Calculated properties

DD-PBE0 on HSE06 geometries run on diamond cubic Si in No. 227, substitutional N paired with substitutional Zn, charge 0, spin 1/2, about Cs symmetry, nucleus: Si with 4 Si at 2.36 to 2.38 Å, 3.86 Å from the atom with the most spin, mean of 2 alike (remark: the isotropic part lacks core polarization) finished: Fermi-contact hyperfine coupling a for silicon-29 = -9.71 MHz, anisotropic HF interaction constant b for ²⁹Si (defined by A∥ = a + 2b) = -4.18 MHz